DFT results

C8H11NO7 [P-1] was studied in r2SCAN+rVV10, where its elastic constant (C45) equals 1.0 GPa, its elastic constant (C46) equals -0.2 GPa and its elastic constant (C56) equals 0.6 GPa.
Co2 Mo1 Rh1 [Cmcm] was studied in r²SCAN, where its bulk modulus equals 245 GPa.
Within r2SCAN+rVV10, NaBr·H₂O [Pmma] is found to have a volume of 15.4 Å³ per atom.
Within r²SCAN, calcium iron arsenide [I4/mmm] is found to have a mean spins with what they induce (Fe) of 2.93 μB.